At the PBEsol level, Si: silicon with 1 O and 3 H added, in charge state −1, structure b7bb46 shows an E − E_initial of -1.57 eV.